When AlH3Cl adsorbed on Al/Co-terminated CoAl(110) is calculated with rev-vdW-DF2, the shortest bond from adsorbate Al to surface Co is 2.46 Å, the shortest bond from adsorbate Al to surface Al is 2.80 Å, the shortest bond from adsorbate Cl to surface Al is 2.55 Å, the shortest bond from adsorbate H to surface Co is 1.53 Å, the Al-Cl bond length within the adsorbate is 2.27 Å and the longest Al-H bond length within the adsorbate is 1.96 Å.